Formula; Case; Theory; Remark; Result
In_5 cluster on the clean TiN(100) surface; most stable configuration found, no reaction with the surface; RPBE; "the same calculation in r2SCAN+rVV10 missed its lab check; a larger cell may hold a lower, longer shape"; "E_b = [n E_adatom/slab − E_cluster/slab − (n − 1) E_slab]/n 0.53 eV; reaction energy for cluster(N) → cluster(N−1) + isolated adatom, all adsorbed 0.40 eV; average energy per atom needed to remove all atoms of the cluster from the surface to vacuum as free atoms 1.65 eV; dissociation energy into adsorbed 3-atom and 2-atom clusters 0.64 eV"
W3/Ti(0001); most stable configuration found, no reaction with the surface; RPBE; "the same calculation in r2SCAN+rVV10 missed its lab check; rests on an intact structure that is metastable against reacting with the surface; the slab's magnetism may be an artefact"; "E_b = [n E_adatom/slab − E_cluster/slab − (n − 1) E_slab]/n 0.77 eV; reaction energy for cluster(N) → cluster(N−1) + isolated adatom, all adsorbed 1.41 eV; energy per metal atom referenced to the bulk phase of the metal 1.48 eV; average energy per atom needed to remove all atoms of the cluster from the surface to vacuum as free atoms 6.17 eV"
a 6-atom Cu cluster on W(110); lowest form found, unreacted with the surface; GGA-PBEsol; the same calculation in r2SCAN+rVV10 missed its lab check; "E_b = [n E_adatom/slab − E_cluster/slab − (n − 1) E_slab]/n 0.27 eV; reaction energy for cluster(N) → cluster(N−1) + isolated adatom, all adsorbed 0.41 eV; energy per metal atom referenced to the bulk phase of the metal -0.07 eV; average energy per atom needed to remove all atoms of the cluster from the surface to vacuum as free atoms 4.14 eV; dissociation energy into adsorbed 4-atom and 2-atom clusters 0.50 eV; dissociation energy into adsorbed 3-atom and 3-atom clusters 0.64 eV"
Pd_6 cluster on the clean α-Al2O3(0001) surface; most stable configuration found, no reaction with the surface; GGA-PBEsol; the same calculation in r2SCAN+rVV10 missed its lab check; "E_b = [n E_adatom/slab − E_cluster/slab − (n − 1) E_slab]/n 1.21 eV; reaction energy for cluster(N) → cluster(N−1) + isolated adatom, all adsorbed 1.76 eV; energy per metal atom referenced to the bulk phase of the metal 1.53 eV; average energy per atom needed to remove all atoms of the cluster from the surface to vacuum as free atoms 2.92 eV; dissociation energy into adsorbed 4-atom and 2-atom clusters 2.11 eV; dissociation energy into adsorbed 3-atom and 3-atom clusters 2.89 eV"